First-principles data

hexagonal Mn$_3$Pb (P6$_3$/mmc) by HISS → theoretical band gap E$_g$ 0.0 eV
orthorhombic NbCr$_2$C$_2$N (Amm2) by LDA (VWN) → density of states N(E) averaged over approximately E$_F$ ± 0.4 eV 0.392 states/eV per atom
InAl4Sb5 (Imm2) by rev-vdW-DF2 (remark: doubtful: it includes the strain energy of another functional's geometry) → ΔH$_f$ -0.1 eV/atom
CaAl2SiSn (P3m1), on the lattice of SrAl2SiSn by HSE06 → theoretical band gap E$_g$ 0.0 eV